Computed values

BiInTe₃, sheet; HSE06+D4; calculated band-gap energy: 1.0 eV
KAgBr₂ (No. 164), (0001)-plane biaxial strain: -1.5%; PBEsol; calculated band-gap energy: 2.1 eV
cubic calcium titanium trioxide; PBE; calculated band-gap energy: 1.9 eV [lab value: CaTiO3 (perovskite, Pnma): band gap = 3.56 eV]
ordered SnSe₀.₅S₁.₅, sheet, under an in-plane biaxial strain of +1.5%; r2SCAN; calculated band-gap energy: 1.6 eV
ordered CdS₀.₅Se₀.₅ (No. 166); r2SCAN; calculated band-gap energy: 0.2 eV
LiBiSn₂O₆ (No. 123); HSE06@PBE; calculated band-gap energy: 3.2 eV
Ga2AlP3 (Imm2), +4.5% shear strain between [001] and [100]; PBE; calculated band-gap energy: 1.4 eV
SnGe₃Si₂N₈ (No. 6), +2.4% strain applied along the [100] axis; HSE06@PBE; calculated band-gap energy: 3.5 eV
AlB₂N₃ (No. 8), (001)-plane biaxial strain: -1.2%; HSE06@PBE; calculated band-gap energy: 4.5 eV
CdZn₃S₂Se₂ (No. 156), -3.6% biaxial strain parallel to (0001), zero out-of-plane strain; HSE06@PBE; calculated band-gap energy: 1.6 eV
galena (lead monosulfide); B3PW91; calculated band-gap energy: 1.3 eV [lab value: band gap = 0.4 eV (galena)]
Ge3Si7 (Imm2); PBEsol0; calculated band-gap energy: 1.6 eV [lab value: Si0.70Ge0.30 (alloy, amorphous): optical gap = 1.5 eV (film, hydrogenated (a-Si1-xGex:H))]
ordered Sn₀.₇₅Si₀.₂₅ (No. 115), +0.8% strain applied along the [110] axis; r2SCAN; calculated band-gap energy: 0.0 eV
hafnium germanate (HfGeO₄) (No. 115), at the lattice parameters of HfTiO₄; r²SCANh; calculated band-gap energy: 2.1 eV
AlB3N4 (P-6m2); PBE+D3(BJ); calculated band-gap energy: 2.4 eV
Ca₂GaSbO₆ (No. 123); HSE06; calculated band-gap energy: 2.5 eV
GaBN₂ (No. 187); rev-vdW-DF2; calculated band-gap energy: 2.2 eV
GeSnO₃ (No. 38); GW (G0W0@LDA); calculated band-gap energy: 2.4 eV
rock-salt stannous telluride; HSEsol; calculated band-gap energy: 0.0 eV [lab value: band gap = 0.3 eV (rock-salt, 0 K, direct)]
hexagonal diamond Si (P63/mmc), -1.2% uniaxial strain along [1-100]; GW (G0W0@PBE); calculated band-gap energy: 0.8 eV [lab value: unstrained Si (4H, P63/mmc): optical gap = 1.2 eV (single crystal)]
CaF2-type cobalt disilicide, +1.5% [001]/[110] shear strain; LDA; calculated band-gap energy: 0.0 eV
ordered AlP₀.₅As₀.₅ (No. 160); PBE+D4; calculated band-gap energy: 1.4 eV
tetrabromostannane (SnBr₄) (No. 14), pressure: 4 GPa; HSE06@PBE; calculated band-gap energy: 3.3 eV
Pb₅As₃H (No. 193); LDA; calculated band-gap energy: 0.0 eV